Calculated properties

formula  symmetry  theory  result
AlInZn₂La₄  R-3m  DFT (r2SCAN)  nearest neighbours (La–Al) 3.24 Å; nearest neighbours (La–Zn) 3.24 Å; nearest neighbours (La–In) 3.35 Å
C20H30N4O10  P-1  r²SCAN+rVV10  nearest neighbours (H–O) 0.97 Å; nearest neighbours (C–H) 1.08 Å; nearest neighbours (C–O) 1.22 Å; nearest neighbours (C–C) 1.35 Å; nearest neighbours (C–N) 1.36 Å